DFT results

crystal & space group & functional & result \\
\hline
SnP15 & P-1 & r²SCAN+rVV10 & bulk modulus B0 27 GPa \\
BaIr2Sn2 & I4/mmm & r²SCAN & bulk modulus B0 111 GPa \\
Y2MnPt3Ga4 & P-4m2 & r²SCAN & density of states at the Fermi level 0.56 per eV per atom \\
Ta2VRh & P4/mmm & r²SCAN & Drude plasma energy ħΩ_p 4.58 eV; Fermi-surface rms average of vF 3.96 ×10⁵ m/s; λ × ρ0 10.4 ×10⁻¹⁶ Ω m²; minimum plasma energy ħω_p 3.66 eV; maximum plasma frequency 4.97 eV; ρλ product along the best axis 8.80 ×10⁻¹⁶ Ω m² \\
NaBe2GaF8 & C2/m & r²SCAN & Bader partial charge averaged over Na sites 0.93 e; Bader partial charge averaged over Be sites 1.79 e; Bader partial charge averaged over Ga sites 2.24 e; Bader partial charge averaged over F sites -0.84 e \\
TaV5S2 & Immm & r²SCAN & imaginary part of the dielectric constant due to interband transitions at 3 eV 22; imaginary part of the dielectric constant due to interband transitions at 5 eV 10 \\
Ti2CoIr & Fm-3m & r²SCAN & atomic volume 14 Å³/atom \\
La2RhAgC & P4/mmm & r²SCAN & nearest-neighbour bond length d(Rh–C) 1.94 Å; nearest-neighbour bond length d(La–C) 2.69 Å; nearest-neighbour bond length d(La–Ag) 3.31 Å \\
Ca3NiP4 & Immm & r²SCAN & bulk modulus B0 70 GPa \\
K2TlGaI4 & P2/m & r²SCAN+rVV10 & atomic volume 41 Å³/atom \\
Zn5Ge & Cmmm & r²SCAN & Zn 3d electron count per atom (filled states) 10; Zn 3d-band center vs. EF (occupied states) -7.91 eV; Ge 4s electron count per atom (filled states) 1.9; Ge 4s-band center vs. EF (occupied states) -8.69 eV; Ge 4p electron count per atom (filled states) 3.8; Ge 4p-band center vs. EF (occupied states) -3.97 eV \\
Pd3Au3Al2 & P-62m & r²SCAN & imaginary part of the dielectric constant due to interband transitions at 0.5 eV 69; imaginary part of the dielectric constant due to interband transitions at 0.75 eV 46; imaginary part of the dielectric constant due to interband transitions at 1 eV 22; imaginary part of the dielectric constant due to interband transitions at 1.25 eV 14; imaginary part of the dielectric constant due to interband transitions at 1.5 eV 13; imaginary part of the dielectric constant due to interband transitions at 2 eV 8.4 \\